Calculated properties

1. elementary step CH3C(CH2)O* → CH3C(CH)O* + H* at the N/Ti-terminated (100) surface of TiN: rev-vdW-DF2 stretched C-H bond length in the TS geometry (bond breaking) 1.57 angstrom, magnitude of the imaginary frequency at the transition state in the rigid-slab approximation 631 1/cm, net adsorbate charge at the transition state from Bader analysis -0.68 e, zero-point energy correction to the forward activation energy -0.12 eV
2. CH2C(CH)O* → CHC(CH)O* + H* on Ru(10-15): rev-vdW-DF2 stretched C-H bond length in the TS geometry (bond breaking) 1.58 angstrom, magnitude of the imaginary frequency at the transition state in the rigid-slab approximation 853 1/cm, net adsorbate charge at the transition state from Bader analysis -1.04 e, zero-point energy correction to the forward activation energy -0.10 eV
3. the reaction MoHCp(CO)3* → MoH(cyclo[CCHCHCHCH])(CO)3* + H* on Mo(110): rev-vdW-DF2 (remark: a much lower path may exist; it probably has a faster way to split) stretched C-H bond length in the TS geometry (bond breaking) 1.54 angstrom, magnitude of the imaginary frequency at the transition state in the rigid-slab approximation 1081 1/cm, net adsorbate charge at the transition state from Bader analysis -2.98 e, zero-point energy correction to the forward activation energy -0.26 eV
4. H-elimination step cyclo[CCH2CH2CHCCHCH2CH]* → cyclo[CCCH2CH2CCHCH2CH]* + H* on an Ir(111) slab: rev-vdW-DF2 stretched C-H bond length in the TS geometry (bond breaking) 1.46 angstrom, magnitude of the imaginary frequency at the transition state in the rigid-slab approximation 726 1/cm, net adsorbate charge at the transition state from Bader analysis -0.44 e, zero-point energy correction to the forward activation energy -0.10 eV
5. the reaction Ti(C6H6)* → Ti(cyclo[CCHCHCHCHCH])* + H* on Si-terminated C49-TiSi2(021) (axes a < c < b): rev-vdW-DF2 stretched C-H bond length in the TS geometry (bond breaking) 1.62 angstrom, magnitude of the imaginary frequency at the transition state in the rigid-slab approximation 1337 1/cm, net adsorbate charge at the transition state from Bader analysis 0.14 e, zero-point energy correction to the forward activation energy -0.21 eV
6. reaction Rh(acac)(CO)2* + O* → Rh(CH3C(O)CHC(CH2)O)(CO)2* + OH* on Rh(111) precovered with 7.6 O per nm², 1.57 nm² cell, acac: acetylacetonate: rev-vdW-DF2 (remark: the layer rearranges into a higher form than its reference, and a lower one may exist; the search may have missed a lower arrangement of the layer) stretched C-H bond length in the TS geometry (bond breaking) 1.48 angstrom, transition-state H–O distance for the bond being formed 1.15 angstrom, magnitude of the imaginary frequency at the transition state in the rigid-slab approximation 898 1/cm, net adsorbate charge at the transition state from Bader analysis -0.67 e, zero-point energy correction to the forward activation energy -0.16 eV
7. CH3C(N)CHO* → CH3C(N)CO* + H* on Cu(111): rev-vdW-DF2 stretched C-H bond length in the TS geometry (bond breaking) 1.69 angstrom, magnitude of the imaginary frequency at the transition state in the rigid-slab approximation 672 1/cm, net adsorbate charge at the transition state from Bader analysis -0.84 e, zero-point energy correction to the forward activation energy -0.19 eV
8. reaction acac* → CH3C(O)CHC(CH2)O* + H* on Si-terminated CoSi2(111), acac: acetylacetonate: rev-vdW-DF2 stretched C-H bond length in the TS geometry (bond breaking) 1.60 angstrom, magnitude of the imaginary frequency at the transition state in the rigid-slab approximation 874 1/cm, net adsorbate charge at the transition state from Bader analysis -1.44 e, zero-point energy correction to the forward activation energy -0.16 eV